Calculated properties

According to GGA-PBEsol, trigonal HgZn$_3$S$_3$Te (P3m1) has a formation energy of -0.50 eV/atom.

According to SevenNet-l3i5 (machine-learned potential), CoTi2S4 (C2/m) has a formation energy of -1.16 eV/atom.

According to HSE06, wurtzite-derived Mg$_2$SbN$_3$ (remark: doubtful) has a formation energy of -0.39 eV/atom.

At the SevenNet-0+D3(BJ) (machine-learned potential) level, orthorhombic K$_5$Na$_3$O$_4$ (Imm2) shows a formation energy of -1.17 eV/atom.

According to r²SCAN+D3(BJ), monoclinic Pt$_3$S$_3$Te$_2$Se (Cm) has a formation energy of -0.43 eV/atom.

According to PET-OMat-S (machine-learned potential), monoclinic Cs$_2$ZnSnTeSe$_3$ (Cm) has a formation energy of -0.79 eV/atom.

At the HSE06 level, orthorhombic Mg$_2$Y$_3$Au$_2$AgIn (Amm2) (remark: doubtful: it includes the strain energy of another functional's geometry) shows a formation energy of -0.65 eV/atom.

At the r²SCAN+D4 level, orthorhombic Rb$_2$SbF$_5$ (Cmcm) (remark: doubtful: it includes the strain energy of another functional's geometry) shows a formation energy of -2.84 eV/atom.

At the PET-OMat-S (machine-learned potential) level, Ru2PdNi3GeSi2 (Amm2) shows a formation energy of -0.43 eV/atom.

At the BLYP level, tetragonal SrCa$_2$LaIr (P4/mmm) (remark: doubtful: it includes the strain energy of another functional's geometry) shows a formation energy of -0.45 eV/atom.

According to PET-OMat-S (machine-learned potential), hexagonal FeCo$_9$ (P-6m2) has a formation energy of 0.02 eV/atom.

At the PET-MAD-S 1.6 (machine-learned potential) level, orthorhombic Ru$_4$Si$_3$Ge$_3$ (C222) shows a formation energy of -0.43 eV/atom.

At the PET-OMat-S (machine-learned potential) level, Pb3ZnSTe3 (Amm2) shows a formation energy of -0.40 eV/atom.

At the rMS-RPBEl level, tetragonal Ni$_5$Ga$_2$Sb (I4/mmm) (remark: doubtful: it includes the strain energy of another functional's geometry) shows a formation energy of -0.29 eV/atom.

According to PET-OMAD-S (machine-learned potential), Ba3Sr (P-6m2) has a formation energy of 0.01 eV/atom.

According to PET-MAD-S 1.6 (machine-learned potential), BiAs3Se6 (P21/m) has a formation energy of -0.17 eV/atom.

According to AM05, monoclinic Ba$_2$LuScAu$_2$Te$_6$ (C2/m) has a formation energy of -1.16 eV/atom.

At the GGA-PBEsol level, cubic Ta$_3$Al$_2$C (P4$_1$32) shows a formation energy of -0.48 eV/atom.

According to GGA-PBEsol, cubic LiScAuAl (F-43m) has a formation energy of -0.68 eV/atom.

According to PET-OMAD-S (machine-learned potential), GaB4As3PSb (P1) has a formation energy of 0.00 eV/atom.

According to r²SCAN, tetragonal MnFeCu$_4$Ga$_6$ (I4/mmm) (remark: doubtful) has a formation energy of 0.00 eV/atom.

At the GGA-PBEsol level, cubic Ti$_6$Sn$_2$O (Fm-3m) shows a formation energy of -0.89 eV/atom.

According to AM05, monoclinic Ti$_8$C$_2$N (C2/m) (remark: doubtful: it includes the strain energy of another functional's geometry) has a formation energy of -0.72 eV/atom.

At the LDA level, orthorhombic MgCdZn$_3$Te$_5$ (Imm2) shows a formation energy of -0.35 eV/atom.

At the rev-vdW-DF2 level, trigonal Ga$_8$Te$_3$Se$_5$ (P3m1) shows a formation energy of -0.45 eV/atom.

According to rVV10, Mo3VSe7Te (Cm) has a formation energy of -0.53 eV/atom.

At the GGA-PBEsol level, tetragonal TaNbCrRu (P4mm) shows a formation energy of -0.22 eV/atom.

At the GGA-PBEsol level, Cs2PtF4Br2 (I4/mmm) shows a formation energy of -1.83 eV/atom.

According to r²SCAN, monoclinic Cr$_2$AgS$_4$ (C2/m) has a formation energy of -0.77 eV/atom.

At the r²SCAN level, orthorhombic Co$_3$PdNi (Cmcm) (remark: doubtful: it includes the strain energy of another functional's geometry) shows a formation energy of 0.04 eV/atom.

According to r²SCAN, a sheet of Lu2SnCl2 (P-3m1) (1 layer) (remark: doubtful: it includes the strain energy of another functional's geometry) has a formation energy of -1.58 eV/atom.

According to HSE06, tetragonal Ta$_2$RuPt (I4/mmm) (remark: doubtful: it includes the strain energy of another functional's geometry) has a formation energy of -0.60 eV/atom.